Simulation summary

Zr₄CoC₂ (Cmcm)
functional: r²SCAN
magnetization M: 0.00 μ_B/atom

MnCl₂·2H₂O (C2/m)
functional: r²SCAN+U+rVV10
magnetization M: 0.00 μ_B/atom

VF₄ (Pbam)
functional: r²SCAN+U+rVV10
magnetization M: 0.20 μ_B/atom

Ni₂Pt (Immm)
functional: r²SCAN
magnetization M: 0.67 μ_B/atom

Zr₂TiNbO (P4/mmm)
functional: r²SCAN
magnetization M: 0.08 μ_B/atom

HfZr₃Fe₈ (R3m)
functional: r²SCAN
magnetization M: 1.20 μ_B/atom

Li₃MnTaO₆ (C2)
functional: r²SCAN+U
magnetization M: 0.27 μ_B/atom

Mn7B3 (P63mc)
functional: r²SCAN
magnetization M: 0.73 μ_B/atom

AcFePuO6 (P312)
functional: r²SCAN+U
magnetization M: 0.00 μ_B/atom

CoAgZn₆ (P4/mmm)
functional: r²SCAN
magnetization M: 0.17 μ_B/atom

SrAg₂PbCl₈ (P-1)
functional: r²SCAN+rVV10
magnetization M: 0.00 μ_B/atom

Pu2PoO6 (P-3m1)
functional: r²SCAN
magnetization M: 0.00 μ_B/atom

MoNi₁₂In₃ (P4/mmm)
functional: r²SCAN
magnetization M: 0.07 μ_B/atom

CsIr(PO4)2 (R-3)
functional: r²SCAN
magnetization M: 0.17 μ_B/atom

Ti₄NbNi (P4/mmm)
functional: r²SCAN
magnetization M: 0.00 μ_B/atom

RbCaPu₂Cl₈ (P2/m)
functional: r²SCAN+rVV10
magnetization M: 0.92 μ_B/atom